First-principles data

Si$_{3}$H$_{8}$* dissociating to SiH$_{3}$SiH$_{2}$SiH$_{2}$* + H* on Co/Si-terminated CoSi(100) at 0.6 iPr-dad/nm², 1.56 nm² cell, iPr-dad: 1,4-diisopropyl-1,4-diazabutadiene | RPBE//rev-vdW-DF2 (remark: the clean surface's value is doubtful; the clean surface's cell may differ in width) | TS energy shift, covered minus clean surface, gas-referenced: 0.11 eV
α-Al2O3 (space group R-3c), Ga on Al's site next to a vacancy of O, charge -1, spin 1/2, about C1 symmetry | HSE06 | total net spin on aluminum atoms: 0.39 electrons | total net spin on gallium atoms: 0.29 electrons | total net spin on oxygen atoms: 0.31 electrons
α-cristobalite SiO2(101) with 4.9 single silanols per nm², band of the O-H stretch of OH bonded to Si (one mode per cell) at the reacting site after the step O-Ru(C5H5)* + H2O → O-Ru(OH)* + CpH (earlier: RuCp2 binds at O-H and loses Cp as CpH), 1.6 nm² cell | r²SCAN+rVV10 (remark: the product may have lower forms) | mean bond length ⟨r⟩ of the stretching bonds: 0.962 angstrom | longitudinal Cartesian force constant between the bonded atoms: 49.5 eV/Å²
polar o-HfO$_{2}$ with 6.25% of the cations replaced by Ca and 3.12% of the O sites left vacant as compensation, (001) film, 0% biaxial strain, Hf$_{30}$Ca$_{2}$O$_{62}$ SQS cell, homogeneous polarization switching via Pbcm with O crossing the cation planes | r²SCAN+rVV10 (remark: this method missed its lab check; real films switch at far lower fields) | intrinsic coercive field from the maximum slope of the switching path, forward: 19.3 MV/cm | theoretical intrinsic coercivity from the steepest slope of the polarization-reversal path, backward: 19.2 MV/cm
Mo (space group Im$\bar{3}$m), Cl-O pair (Cl on Mo's site and interstitial O), 108-site supercell, pair distance 2.36 Å, no shared host neighbors, O coordinated to 5 Mo | r2SCAN (remark: not checked against measurements; the interaction reaches far, so further shells and periodic images may matter) | E$_{b}$ (positive if bound): 2.047 eV
regular As-As bond with added H and OH near the interface of Al2O3 on As-terminated In0.5Ga0.5As(001), 1.2 Å below the upper Al$_{2}$O$_{3}$/As-terminated In$_{0.5}$Ga$_{0.5}$As(001) interface (interface 1), in the In$_{0.5}$Ga$_{0.5}$As | HISS (remark: one site in one model; a metastable level in HSE06; a lower structure may be missing; the same calculation in HSE06 missed its lab check) | defect transition level (-1/-2) above E$_{V}$ of In$_{0.5}$Ga$_{0.5}$As: 0.36 eV
a single Sb adatom at an A step (with a square microfacet) of Pt(111) | PBEsol (remark: not checked against measurements) | E$_{ads}$ at the step foot (vs. free atom, negative = bound): -5.853 eV
(110) face of InAs with no preadsorbed species, etch step HF(g) → F (on 1 In) + H (on 1 As) (HF splitting its H-F bond, starting over In and As), periodic slab with a lateral area of 1.57 nm² | rev-vdW-DF2//r²SCAN+rVV10 (remark: not checked against measurements) | ΔE‡ relative to the adsorbed reactants: 0.39 eV | transition-state energy relative to the separated reactants: -0.09 eV | E$_{a}$,rev: 0.24 eV
RhSi (space group Pnma), Br trapped at a vacancy of Rh, Br next to 6 Si and 1 Rh | PBEsol on rescaled r²SCAN geometries (remark: not checked against measurements; the lowest interstitial has a host atom off its site, which may take a high barrier to reach; the small cell strains the interstitial, raising its energy) | binding energy E$_{b}$ between the vacancy and the Br interstitial (zero-point vibrations omitted, positive if binding is favourable): 3.73 eV | Br–vacancy binding energy (relative to interstitial Br, positive for attraction, with r2SCAN ZPE correction): 3.73 eV
Si0.5Ge0.5(100)-(2×1), with one H on each dimer atom, surface Si atom (bonded to 3 Ge, and to W of the adsorbate; 0.1 Å below the adsorbate-free surface's top heavy atom) beside the adsorbed product of the step Si-H* + WF6 → Si-WF5* + HF, coverage 0.82 per nm² | r²SCAN+rVV10 (remark: one random arrangement of the alloy; the product may have lower forms) | Si-Ge bond length (min): 2.38 angstrom | longest Si–Ge bond length: 2.44 angstrom | Si–W bond length to the adsorbate: 2.55 angstrom
F interstitial near the amorphous Al$_{2}$O$_{3}$/amorphous InGaZnO$_{4}$ interface, 6.3 Å deep in a-InGaZnO$_{4}$ from interface 2, 2 In bonded in charge state +1, 2 In + 1 Zn bonded in charge state -1 | r2SCAN (remark: one site in one model; a metastable level in HSE06; involves a charge at which the stack's own anions bond to each other; the same calculation in HSE06 missed its lab check) | E(+1/0) − E$_{V}$, with E$_{V}$ of amorphous InGaZnO$_{4}$: 0.81 eV
HfO$_{2}$ (space group Pca2$_{1}$), O–Si defect pair (O$_{i}$–Si$_{Hf}$), +1 charge state, S = 1/2, symmetry close to C1 | PBEsol on HSE06 geometries (remark: the electron may be partly the host's own) | total net spin on hafnium atoms: 0.01 electrons | total net spin on oxygen atoms: 0.99 electrons | total net spin on silicon atoms: 0.00 electrons
HfS$_{2}$ (space group P$\bar{3}$m1), 1T polytype, shear on the (0001) plane along [2$\bar{1}$$\bar{1}$0], all other stress components relaxed | optB88-vdW (remark: not checked against measurements; the indices depend on the axes' setting, which may be turned 180° about c from the usual one) | critical engineering shear strain at the stress peak: 8.7 %
InAlP2 (P-4m2) with Mg on 6.25% of the Al sites (6.8×10²⁰ cm⁻³), ordered alloy, periodic array of neutral dopants, at the undoped r2SCAN lattice, no spin-orbit coupling | HSE06 on r²SCAN geometries (remark: not checked against measurements) | energy shift of the top of the valence band on doping, with the cores of the host atoms lined up: 0.079 eV | fraction of spectral weight preserved at the valence band edge: 98 % | VBM weight on Mg: 0.3 % | shift of the conduction band minimum on doping, referenced to the host atomic cores: 0.052 eV | Bloch spectral weight of the CB edge: 99 % | percentage contribution of magnesium to the conduction band minimum (CBM): 0.3 %
non-crystalline In–Ga–Zn oxide with [In]:[Ga]:[Zn] = 3:1:2, O atom (bonded to 2 In and 1 Ga; 3.32 Å from the defect) at an O vacancy (charge 0; the missing O was bonded to 1 In and 2 Zn; nearest metals Zn at 1.7 Å, Zn at 1.8 Å, In at 1.8 Å, In at 3.2 Å and Ga at 3.5 Å) | HSE06 on r²SCAN geometries (remark: such values missed their lab check; a learned potential made the glass) | ¹⁷O C_Q: 4.90 MHz
a-SiO$_{2}$ between two Ru(0001) contacts (1.1 extra O/nm²), O atom (bonded to 1 Si at 1.57 Å and 1 La at 2.19 Å with an angle of 148°; bonded to the added La; 3.7 Å into the amorphous SiO2 from the electrode's outer plane) at La on Si's site (2.8 Å into the amorphous SiO2 from the electrode's outer plane) in a stack | LAK ΔSCF on r²SCAN geometries (remark: atoms' shifts narrowly missed their lab check; one small model of the interface; the oxide's binding energies are probably too high) | O 1s BE (vs. E$_{F}$, calibrated to one measured line): 530.26 eV
N3≡Ga• dangling bond near the HfO$_{2}$/GaN(0001) interface, 0.7 Å into the GaN from interface 1, the Ga face, (0001), of GaN against HfO2, total charge 0, reaction: Ga• + HF → Ga-F + H | HISS (remark: one path at one site in one model; not checked against measurements) | E(separated products) − E(separated reactants): -0.01 eV
inward diffusion of N at the Si-terminated C49-TiSi2(021) surface, axes a < c < b, 1.2 N atoms/nm², from its most stable site up to 2.37 Å deep to that 2.37 to 4.73 Å deep | rev-vdW-DF2 + harmonic transition-state theory (remark: not checked against measurements; the real surface would probably be partly covered by its own adatoms) | log10 of the rate coefficient in 1/s at 200 °C: -3.3 | log10 of the rate coefficient in 1/s at 300 °C: -0.4 | log10 of the rate coefficient in 1/s at 400 °C: 1.6
isolated Zr adatom on single-layer hexagonal BN | transition-state theory on rev-vdW-DF2 with r²SCAN+rVV10's prefactor (remark: the same calculation in r2SCAN+rVV10 missed its lab check on barriers; a closer site of lower spin may have been missed) | k$_{hop}$ per path along the easiest direction (T = 25 °C): 2.1e+08 s⁻¹ | k$_{hop}$ per path along the easiest direction (T = 100 °C): 1.4e+09 s⁻¹ | k$_{hop}$ per path along the easiest direction (T = 250 °C): 1.3e+10 s⁻¹ | k$_{hop}$ per path along the easiest direction (T = 400 °C): 4.3e+10 s⁻¹
reaction Ir(EtCp)(chd)* → Ir(EtCp)* + chd* on Ir(211) precovered with 7.7 NH per nm², 1.82 nm² cell, chd: 1,3-cyclohexadiene | optB88-vdW//rev-vdW-DF2 (remark: the same calculation in rev-vdW-DF2 missed its lab check on clean surfaces' barriers; an adsorbate's ring lies on the surface, and has nearly left its metal; the barrier may be too high, as the path starts above the reactants' lowest state) | transition-state energy relative to the adsorbed reactant: 1.06 eV
α-GaN, N–As defect pair (N$_{i}$–As$_{N}$), total magnetization (μB): 1 for q = 0, 0 for q = -1 | HISS (remark: the pair isn't bound at some charges; this method missed its lab check) | trap level E$_{t}$ − E$_{v}$ (0/1-): 3.21 eV | trap depth E$_{c}$ − E$_{t}$ (0/1-): 0.85 eV
chlorine-passivated germanium (001) surface with 2×1 periodicity, reaction P(SiH3)3(g) + Cl* → P(SiH3)2* + SiH3Cl(g) (exchange with a surface group; the two bonds swap partners) at a surface Sn atom next to Ge, 2.56 nm² slab cell | RPBE//r²SCAN+rVV10 (remark: not checked against measurements) | adsorption energy prior to reaction, negative for binding: 1.10 eV | ΔE$_{rxn}$ from the separated reactants to the separated products: 0.31 eV | reaction energy from separated reactants to adsorbed products, before desorption: 1.37 eV | energy needed to release the adsorbed product into the gas phase: -1.05 eV
non-crystalline In–Ga–Zn oxide with [In]:[Ga]:[Zn] = 5:1:6, O atom (bonded to 4 In; 3.08 Å from the defect) at an O vacancy holding two H (charge 0; as two H on metals; the missing O was bonded to 1 In and 2 Zn; nearest metals Zn at 1.9 Å, In at 2.1 Å, Zn at 2.1 Å, Zn at 2.8 Å and Zn at 3.0 Å) | r2SCAN (remark: not checked against measurements; a learned potential made the glass; includes a lasting rearrangement of the glass; with the core hole its sign may differ) | initial-state ΔBE(O 1s) vs. the O mean in the defect-free film: 0.32 eV | defect-induced initial-state shift in the O 1s binding energy of the same atom: 0.27 eV
sinoite (Si$_{2}$N$_{2}$O), Al–Al defect pair (AlSi–AlSi), lowest formation energy configuration for each q | HSE06 (remark: the supercell may bias an open shell's anisotropy; not checked against measurements) | lowest principal value of the elastic dipole tensor for q = -1, E$_{F}$ = E$_{VBM}$ (positive = expansive): 8.3 eV | intermediate principal double-force moment of the defect (elastic dipole, positive = expansive), charge -1, Fermi level at the top of the valence band: 14.9 eV | most positive principal value of the elastic dipole tensor for charge state -1, Fermi level pinned at the VBM (positive for an expansive defect): 18.0 eV
otherwise Cl-passivated Si(001)-(2 × 1) surface, reaction F* + H* → HF(g) (recombinative desorption) at the two atoms of one dimer (Si-F and Si-H), periodic cell with a 2.36 nm² cross section | transition-state theory on r²SCAN+rVV10 (remark: this method missed its lab check on barriers; the products lie above the transition state; the saddle may be that of another motion) | log₁₀(k/s⁻¹) for barrier crossing at 400 °C: -7.4 | log₁₀(k/s⁻¹) for barrier crossing at 600 °C: -2.4 | log₁₀(k/s⁻¹) for barrier crossing at 800 °C: 0.8 | log₁₀(k/s⁻¹) for barrier crossing at 1000 °C: 2.9
AlN (hexagonal, P63mc) with 6.25% Sn occupancy on the Al site (3.0×10²¹ cm⁻³), regularly spaced neutral dopants, constrained to the pristine r2SCAN cell, no SO coupling | TASK on r²SCAN geometries (remark: not checked against measurements; its carriers are neither clearly free nor bound) | theoretical centroid of the majority-spin Sn s-derived in-gap level, measured from the valence band maximum: 4.18 eV | theoretical bottom of the Sn s in-gap level in the majority-spin channel, referenced to the valence band maximum: 4.02 eV | theoretical top of the majority-spin Sn s level in the gap above the valence band edge: 4.38 eV | occupation of the Sn s level in the gap, majority spin: 99 % | Sn character of the majority-spin Sn s level in the band gap: 31 %
HF$_{2}$⁻/NH$_{4}$⁺-driven aqueous cleavage of the Si-N bond in the SiO_xN_y model cluster Si(OSiH$_{3}$)$_{3}$-NHSiH$_{3}$, with 3 extra water molecules treated explicitly, 1 mol L⁻¹ preassembled etchant, via an associative pathway | ωB97M-V/SMD//B3LYP-D4 (remark: this method missed its lab check) | Gibbs free energy of the reactant complex relative to the separated reactants at 25 °C: 32.0 kJ mol⁻¹ | Gibbs free energy of the first transition state (Si-F bond formation and H transfer) relative to the separated reactants at 25 °C: 50.4 kJ mol⁻¹ | Gibbs energy change from the separated reactants to the first intermediate (adduct) at 25 °C: 32.8 kJ mol⁻¹ | Gibbs free energy of the second transition state (H transfer) relative to the separated reactants at 25 °C: 51.8 kJ mol⁻¹ | relative Gibbs energy of the adduct INT2 (25 °C, separated reactants as zero): 6.5 kJ mol⁻¹ | Gibbs free energy of TS3 (Si-N bond cleavage) relative to the separated reactants at 25 °C: 22.4 kJ mol⁻¹
reaction Ru(EtCp)(dmpd)(g) + CH3OH(g) → Ru(s) + Hdmpd(g) + EtCpH(g) + HCHO(g), EtCpH: 1-ethylcyclopentadiene, Hdmpd: 2,4-dimethyl-1,3-pentadiene, dmpd: 2,4-dimethylpentadienyl | r²SCAN+rVV10//rev-vdW-DF2 (remark: this method missed its lab check, putting depositions too far uphill) | electronic reaction energy ΔE$_{r}$: 0.78 eV | reaction free energy ΔG(T = 200 °C, p$_{i}$ = 1 bar for each gas): -0.36 eV | reaction free energy ΔG(T = 300 °C, p$_{i}$ = 1 bar for each gas): -0.58 eV | reaction free energy ΔG(T = 400 °C, p$_{i}$ = 1 bar for each gas): -0.79 eV
regular aluminum–oxygen bond near the interface of amorphous Al$_{2}$O$_{3}$ on monolayer MoS$_{2}$, 2.1 Å into the amorphous Al2O3 from interface 1, total charge 0, reaction: Al-O + H2 → Al-H + H-O | RPBE + transition-state theory with a kT/h prefactor (remark: one path at one site in one model; may include a change elsewhere in the stack; the end differs between HSE06 and r2SCAN; not checked against measurements) | log10(k$_{rev}$/s⁻¹) with zero-point energy correction at 125 °C: 6.7 | log10(k$_{rev}$/s⁻¹) with zero-point energy correction at 400 °C: 9.5
w-AlN, Al-site Pd (PdAl), net charge -3 per defect, number density 1 x 10^20/cm^3, scattering by free charge carriers excluded | r²SCAN + T-matrix and Boltzmann transport (remark: this method missed its lab check on dopants that give free carriers) | average phonon-defect scattering rate at 2 THz due to the mass difference only: 1.3 ns⁻¹ | average phonon-defect scattering rate at 3 THz due to the mass difference only: 11 ns⁻¹ | average phonon-defect scattering rate at 4 THz due to the mass difference only: 83 ns⁻¹ | average phonon-defect scattering rate at 6 THz due to the mass difference only: 170 ns⁻¹ | average phonon-defect scattering rate at 8 THz due to the mass difference only: 59 ns⁻¹ | average phonon-defect scattering rate at 12 THz due to the mass difference only: 67 ns⁻¹
beta-Ga2O3 (space group C2/m), Be on Ga's site next to Cl on O's site, charge +1, spin 1/2, on the Ga site with 4 O at a mean 1.84 Å and the O site with 3 Ga at a mean 1.91 Å, about C1 symmetry, nucleus: Ga with 6 O at 1.91 to 2.10 Å, 2.1 Å from the atom with the most spin | r²SCAN on HSE06 geometries (remark: the isotropic part lacks core polarization; in a test radical the isotropic part was over 25% off the all-electron value) | isotropic hyperfine parameter a(⁶⁹Ga): -35.0 MHz | b(⁶⁹Ga) (axial hf term, A∥ = a + 2b): -0.64 MHz
interstitial Ir in amorphous La$_{2}$Hf$_{2}$O$_{7}$, E$_{F}$ at midgap | r2SCAN (remark: not checked against measurements; a learned potential made the glass) | lowest-energy charge state: 1 e